DFT results

GGA-PBEsol run on ScIn₂GaN₄ (P3m1), Cd_Ga center, on 1 of 4 sublattice sites finished: unit cell dimension a = 3.475 angstrom, unit-cell parameter c = 11.02 angstrom, mean dopant–neighbour distance over the 4 closest atoms = 2.243 angstrom, change in average atomic volume = 1.817 %
EAM (force field) run on FePt₂Ag (C2/m) finished: mean atomic volume = 14.2 Å³ per atom
LAK run on orthorhombic CoP, Ni_Co center, on 1 of 16 sublattice sites (remark: doubtful: it includes the strain energy of another functional's geometry) finished: substitution energy = 0.13 eV
rVV10 run on SiGe₅C₆ (P31m), (101̄0)-oriented surface, d_slab = 4.8 Å finished: E_vac − E_CBM = 4.77 eV
GGA-PBEsol run on HfSnO₄ (I4₁md), (110)-oriented surface, d_slab = 7.2 Å finished: IP = 7.78 eV
mBJ run on CoSb3 (Im-3), neutral Sb vacancy, 32-atom cell finished: theoretical energy gap between occupied and unoccupied states = 0.000 eV
r²SCAN run on AgCuSn (I4/mmm) finished: theoretical bandgap energy = 0.00 eV
GGA-PBE run on WMoS₃Se (Cm), 2D slab, layer count 1 (remark: doubtful) finished: E_vac − E_CBM = 4.17 eV